DFT results

Formula; System; Method; Remark; ¹⁷O quadrupolar coupling constant C_Q [MHz]
amorphous-phase InGaZnO4; "O atom (bonded to 1 Ga and 2 Zn; to 1 In, 1 Ga and 2 Zn without the defect; 3.53 Å from the defect) at interstitial H (charge -1; as H on metal; nearest metals In at 1.8 Å, In at 2.0 Å, Ga at 2.7 Å, Zn at 2.7 Å and Zn at 3.0 Å)"; LAK on r2SCAN geometries; "such values missed their lab check; a learned potential made the glass; usually not the lowest form at this charge; includes a lasting rearrangement of the glass; the sign means little, as η is near 1"; -3.35